Compound, Symmetry, Case, Method, Remark, Result
fergusonite YNbO₄, "C2/c, no. 15", at 600 K, r²SCAN, -, median MFP of heat-carrying phonons 5.1 nm; median group speed of heat-conducting phonon modes 3.1 km/s; κ-weighted median phonon relaxation time 1.5 ps
AgBO2, Cc, holes, r2SCAN+SOC, -, Seebeck coefficient S at T = 600 K and doping concentration 1e+18 cm⁻³ 659 μV K⁻¹; Seebeck coefficient S at T = 600 K and doping concentration 1e+19 cm⁻³ 461 μV K⁻¹; Seebeck coefficient S at T = 600 K and doping concentration 1e+20 cm⁻³ 265 μV K⁻¹; Seebeck coefficient S at T = 600 K and doping concentration 1e+21 cm⁻³ 87 μV K⁻¹
Ba2(C3O3N3)(OCN), P-1, -, r²SCAN, -, E above hull 28 meV per atom; cohesive energy 5.98 eV per atom; theoretical density 3.82 g/cm3
Sn₂OF₅, "C2/m, no. 12", mobile holes (h⁺), r2SCAN+SOC, -, Seebeck coefficient S at room temperature and doping concentration 1e+18 cm⁻³ 714 μV K⁻¹; Seebeck coefficient S at room temperature and doping concentration 1e+19 cm⁻³ 516 μV K⁻¹; Seebeck coefficient S at room temperature and doping concentration 1e+20 cm⁻³ 319 μV K⁻¹; Seebeck coefficient S at room temperature and doping concentration 1e+21 cm⁻³ 129 μV K⁻¹
HgZn3Se4, Pmn21, -, r2SCAN+rVV10, -, c_V(298 K) 0.267 J g⁻¹ K⁻¹
Sc₂MgIr₄Ga, "P4/mmm, no. 123", -, r²SCAN, -, λ_ep 0.15; relative contribution of the three lowest phonon branches to λ 26 %; critical temperature for superconductivity 0.00 K; anisotropic superconducting transition temperature 0.00 K; phonon-enhanced Sommerfeld coefficient 6.9 mJ/(K² mol of formula units); total DOS at the Fermi level (both spins) 0.32 per eV per atom
TlHP2O7, P21/c, holes, r2SCAN+SOC, "The holes are so heavy that they may hop rather than move in bands, which the calculation assumes", Seebeck coefficient S at room temperature and doping concentration 1e+18 cm⁻³ 771 μV K⁻¹; Seebeck coefficient S at room temperature and doping concentration 1e+19 cm⁻³ 573 μV K⁻¹; Seebeck coefficient S at room temperature and doping concentration 1e+20 cm⁻³ 374 μV K⁻¹; Seebeck coefficient S at room temperature and doping concentration 1e+21 cm⁻³ 172 μV K⁻¹
Li₂O₂, "P6̄2m, no. 189", -, r²SCAN, -, average frequency weighted by the Li partial VDOS 406 1/cm; average frequency weighted by the O partial VDOS 393 1/cm
RbSeH, "P2₁/m, no. 11", -, r2SCAN+rVV10, -, phonon cutoff frequency 2357 1/cm; ⟨ω_ph⟩ 380 1/cm; Debye temperature Θ_D based on the mean phonon frequency ⟨ω⟩ 728 K; maximum phonon gap 1972 1/cm; phonon zero-point energy E_ZP 70.6 meV per atom; c_V(298 K) 0.381 J g⁻¹ K⁻¹
FeAl₃, "P4₂/mnm, no. 136", at 600 K, r²SCAN, -, median MFP of heat-carrying phonons 21 nm; median group speed of heat-conducting phonon modes 4.4 km/s; κ-weighted median phonon relaxation time 4.1 ps
Cs2NaYSb2, Ibam, at 300 K, r2SCAN+rVV10, -, "median phonon group velocity (heat-carrying modes, minimum-κ direction) 0.85 km/s; median τ_ph (heat carriers, lowest-κ direction) 15 ps"
Na₂CoCl₄, "Pnma, no. 62", -, r2SCAN+U, -, phonon cutoff frequency 339 1/cm; highest zone-center longitudinal optical phonon frequency 339 1/cm; ⟨ω_ph⟩ 155 1/cm; Debye temperature Θ_D based on the mean phonon frequency ⟨ω⟩ 298 K; maximum phonon gap 50 1/cm; phonon zero-point energy E_ZP 28.9 meV per atom
Hf₅MnZn₄, "P4/mmm, no. 123", -, r²SCAN, -, ρ_a(300 K) 24 μΩ-cm; electrical resistivity along the c axis at room temperature 110 μΩ-cm
elpasolite Cs₂KBiF₆, -, -, HSE06, -, electronic contribution to the dielectric constant 2.24; refractive index 1.50; optical birefringence 0.000; below-bandgap Fresnel reflectance 0.039; high-frequency polarizability α_∞ 15.4 Å³ per formula unit
Zn₂GeSiAs₄, "I4̄2m, no. 121", at 300 K, r²SCAN, -, third-order anharmonic force in classically sampled thermal configurations as a percent of the harmonic force 17; 100 × τ_4ph⁻¹/τ_total⁻¹ for heat-carrying modes 10; percentage of lattice thermal conductivity from wave-like tunnelling 1
SrCuAs, "P6₃/mmc, no. 194", -, HSE06, -, electronic contribution to the dielectric constant 10.2; refractive index 3.19; optical birefringence 0.513; below-bandgap Fresnel reflectance 0.274; high-frequency polarizability α_∞ 12.0 Å³ per formula unit
Sr₃P₃N₇, "P2/c, no. 13", -, r²SCAN, -, root mean square displacement (RMSD) of N along the crystallographic a axis at 298 K 0.077 Å; r.m.s. amplitude of vibration of nitrogen parallel to the b axis at 298 K 0.078 Å; √⟨u_c²⟩ of N at 298 K 0.080 Å
Ag₂SnF₆, "P4₂/mnm, no. 136", mobile holes (h⁺), r2SCAN+SOC, "The holes are so heavy that they may hop rather than move in bands, which the calculation assumes", Seebeck coefficient S at T = 600 K and doping concentration 1e+18 cm⁻³ 840 μV K⁻¹; Seebeck coefficient S at T = 600 K and doping concentration 1e+19 cm⁻³ 641 μV K⁻¹; Seebeck coefficient S at T = 600 K and doping concentration 1e+20 cm⁻³ 443 μV K⁻¹; Seebeck coefficient S at T = 600 K and doping concentration 1e+21 cm⁻³ 243 μV K⁻¹
AgAlSi2O6, C2/c, "O 1s core level, reference: IrO2, in space group 136", r²SCAN, -, binding energy E_B (E_VBM = 0) 530.38 eV; binding energy shift ΔE_B 0.38 eV; ΔBE (initial-state contribution) -2.53 eV; screening contribution to ΔE_B 2.91 eV
MgBeO₂, "Pna2₁, no. 33", -, r²SCAN, -, largest longitudinal component of the piezoelectric stress tensor in any direction 1.62 C/m2; highest longitudinal piezoelectric charge constant d 10.8 pC/N; largest piezoelectric shear constant d 13.8 pC/N; abs(d_h) 1.1 pC/N; largest longitudinal piezoelectric voltage constant 115 mV m/N; (k_t²)_max 12.9 %
TiGeO4, P21/c, holes, HSE06+SOC, -, Seebeck coefficient S at room temperature and doping concentration 1e+18 cm⁻³ 554 μV K⁻¹; Seebeck coefficient S at room temperature and doping concentration 1e+19 cm⁻³ 357 μV K⁻¹; Seebeck coefficient S at room temperature and doping concentration 1e+20 cm⁻³ 172 μV K⁻¹; Seebeck coefficient S at room temperature and doping concentration 1e+21 cm⁻³ 48 μV K⁻¹
Ga2AlCrS6, C2/c, at 300 K, r²SCAN, -, phonon frequency at 50% of cumulative κ_lat (grain size 100 nm) 64 1/cm; phonon frequency at 90% of cumulative κ_lat (grain size 100 nm) 164 1/cm
Cs₂AgVS₄, "Fddd, no. 70", at 300 K, r2SCAN+rVV10, -, phonon frequency at 50% of cumulative κ_lat (grain size 100 nm) 31 1/cm; phonon frequency at 90% of cumulative κ_lat (grain size 100 nm) 99 1/cm
cubic perovskite AgZnF₃, -, -, r²SCAN, has imaginary modes, largest imaginary phonon frequency -135 1/cm; phonon cutoff frequency 571 1/cm; highest zone-center longitudinal optical phonon frequency 528 1/cm